Calculated properties

With r²SCAN+U, we obtain for Mg2HfV2O6 (space group Pnma, No. 62) a shear modulus G of 98 GPa and an elastic modulus of 242 GPa. Calculations on Fe2PdAl3 (space group Pmmm) with r2SCAN yield an E_form of -0.42 eV/atom. With r²SCAN+rVV10, we obtain for K2SeI6 (space group I4/m) an E_form of -0.75 eV/atom. Calculations on NiPd5 (space group C2/m) with r2SCAN yield a shear modulus G of 60 GPa and an elastic modulus of 162 GPa. Calculations on CoScZrO5 (space group P21/c, No. 14) with r²SCAN+U yield a crystal density of 5.27 g/cm3 and a decomposition energy (negative if stable) of 58 meV atom⁻¹. With r2SCAN, we obtain for SrV3In5 (space group P-1, No. 2) an E_form of -0.17 eV/atom. Calculations on CaRuSiSe5 (space group P21, No. 4) with r2SCAN yield a calculated smallest direct band-gap energy Eg,dir of 1.09 eV. With r²SCAN+rVV10, we obtain for HfTiSbSe6 (space group C2/m, No. 12) an E_form of -0.98 eV/atom.